Task: estimate the CCSD(T)//ωB97X-D3(BJ) result for the reaction SeS(g) → Se(g) + S(g) (remark: not checked against measurements).
Answer: bond dissociation energy (BDE) at 0 K 3.68 eV

Q: What does B2GP-PLYP-D3(BJ)//ωB97X-D3(BJ) give for vapor-phase CH2ClCH2Cl splitting into two neutral CH2Cl species (parent molecule: 1,2-dichloroethane) (remark: not checked against measurements)?
A: The bond dissociation energy (BDE) at 0 K is 3.61 eV.

Task: estimate the PBE0-D3(BJ)//ωB97X-D3(BJ) result for the gas-phase dissociation RhMeCl → RhCl + CH3 (remark: not checked against measurements).
Answer: bond dissociation energy (BDE) at 0 K 2.12 eV

Q: What does PBE0-D3(BJ)//ωB97X-D3(BJ) give for the gas-phase dissociation YCl3 → YCl2 + Cl (remark: not checked against measurements)?
A: The bond dissociation energy (BDE) at 0 K is 5.24 eV.

Task: estimate the PBE0-D3(BJ)//ωB97X-D3(BJ) result for the gas-phase dissociation SiCl3(O2CH) → SiCl3 + O2CH (remark: not checked against measurements).
Answer: bond dissociation energy (BDE) at 0 K 4.72 eV

Q: What does PBE0-D3(BJ)//ωB97X-D3(BJ) give for the gas-phase dissociation AsHMe → AsMe + H (remark: not checked against measurements)?
A: The bond dissociation energy (BDE) at 0 K is 2.82 eV.

Task: estimate the CCSD(T)//ωB97X-D3(BJ) result for vapor-phase Ge2H4 splitting into two neutral GeH2 species (parent molecule: digermene) (remark: not checked against measurements).
Answer: bond dissociation energy (BDE) at 0 K 1.91 eV

Q: What does B2GP-PLYP-D3(BJ)//ωB97X-D3(BJ) give for the gas-phase dissociation PHMe → PH + CH3 (remark: not checked against measurements)?
A: The bond dissociation energy (BDE) at 0 K is 2.78 eV.

Q: What does CCSD(T)//ωB97X-D3(BJ) give for the gas-phase dissociation GeFCl → GeCl + F (remark: not checked against measurements)?
A: The bond dissociation energy (BDE) at 0 K is 5.45 eV.

Q: What does ωB97M-V//ωB97X-D3(BJ) give for the gas-phase dissociation NbF5(PH3) → NbF5 + PH3 (remark: not checked against measurements)?
A: The bond dissociation energy (BDE) at 0 K is 0.46 eV.

Q: What does r2SCAN-D4//ωB97X-D3(BJ) give for the gas-phase dissociation SnH3Et → SnH3 + C2H5 (remark: not checked against measurements)?
A: The bond dissociation energy (BDE) at 0 K is 2.44 eV.

Task: estimate the CCSD(T)//ωB97X-D3(BJ) result for the gas-phase dissociation LiMe → Li + CH3 (remark: not checked against measurements).
Answer: bond dissociation energy (BDE) at 0 K 2.03 eV

Task: estimate the PBE0-D3(BJ)//ωB97X-D3(BJ) result for the gas-phase dissociation (CF3)2C=CH2 → CF3CCH2 + CF3 (parent molecule: hexafluoroisobutene) (remark: not checked against measurements).
Answer: bond dissociation energy (BDE) at 0 K 4.32 eV

Q: What does ωB97M-V//ωB97X-D3(BJ) give for the gas-phase dissociation NHEt → MeCH=NH + H (parent molecule: ethylaminyl radical) (remark: not checked against measurements)?
A: The bond dissociation energy (BDE) at 0 K is 1.12 eV.

Task: estimate the CCSD(T)//ωB97X-D3(BJ) result for the gas-phase dissociation MoO2Cl(OEt) → MoOCl(OEt) + O (remark: not checked against measurements; some of this molecule's thresholds have a large triples correction).
Answer: bond dissociation energy (BDE) at 0 K 6.43 eV

Q: What does PBE0-D3(BJ)//ωB97X-D3(BJ) give for cleavage of the GeH2–Cl bond in gas-phase GeH2Cl (remark: not checked against measurements)?
A: The bond dissociation energy (BDE) at 0 K is 3.14 eV.